Calculated properties

crystal & case & method & remark & result \\
\hline
N at the coincidence interface of Cu(111) with Ti(0001) & one solute atom per 0.66 nm², matched at 4:3 surface cells, rotated by 30°, Ti strained by -0.6% and -0.6% & RPBE & the same calculation in r2SCAN missed its lab check; an idealized interface, with no sites tried inside the Ti; a lower, rearranged form isn't counted; the conductor would break within itself first & Rice-Wang change in the work of separation per solute atom (negative if embrittling) (solute on the Ti fracture surface) -0.93 eV \\
gaseous NbF4Cl & name: chlorotetrafluoroniobium & binary-encounter-Bethe (BEB) theory on G0W0 levels//ωB97X-D3(BJ) & not checked against measurements & total electron-impact ionization cross section at 15 eV 0.259 Å²; total electron-impact ionization cross section at 20 eV 2.19 Å²; total electron-impact ionization cross section at 30 eV 5.77 Å²; total electron-impact ionization cross section at 50 eV 9.40 Å²; total electron-impact ionization cross section at 70 eV 10.8 Å²; total electron-impact ionization cross section at 100 eV 11.4 Å² \\
α-cristobalite SiO₂(101) slab bearing 4.9 single silanols (≡Si-OH) per square nanometer of surface & gain peak (mostly the O-H stretch of weakly hydrogen-bonded OH bonded to Si) in the infrared difference spectrum (after less before, reacting groups only, field normal to the surface, 20 cm-1 line width) of the step O-HfCl3* + H2Se → O-HfCl2(SeH)* + HCl (earlier: HfCl4 binds at O-H and loses Cl as HCl), 1.6 nm² cell & r2SCAN+rVV10 & such values missed their lab check in r2SCAN+rVV10; the product may have lower forms & harmonic wavenumber 3404 cm-1 \\
baddeleyite-type hafnium oxide & Si_Hf-Zr_Hf, charge -1, spin 1/2, about C1 symmetry, nucleus: O with 3 Hf at 2.07 to 2.13 Å, 2.75 Å from the atom with the most spin & HSE06 & - & isotropic ¹⁷O hyperfine coupling a -46.5 MHz; axial ¹⁷O hyperfine coupling b (A∥ = a + 2b) -4.83 MHz; quadrupole coupling eQVzz/h of ¹⁷O 0.91 MHz; field-gradient asymmetry η 0.48; net spin on the atom (in its Voronoi cell) 0.052 electrons; net s spin on the atom (in its PAW sphere) 0.005 electrons \\